DFT results

At the r²SCAN+SOC level, Zn3STe2 in Imm2 (remark: doubtful: it includes the strain energy of another functional's geometry) shows a formation energy per atom of -0.7 eV atom⁻¹.

At the hybrid DFT (HSE06) level, a S substitutional on Te (S_Te) in CuAlSeTe in Cc, monoclinic (1 of 10 replaced) (remark: doubtful: it includes the strain energy of another functional's geometry) shows a substitution energy of -0.7 eV.

According to DFT (PBEsol), RhCu8(110) in I4/mmm, tetragonal (16.1 Å thick film) has a calculated bandgap energy of 0.0 eV.

At the PET-OMat-S (machine-learned potential) level, neutral antisite Pb on the Li sublattice (Pb_Li) in β-LiPb in Pm-3m, cubic (32-atom supercell, Pb-rich conditions) shows a ΔE_f of 0.7 eV.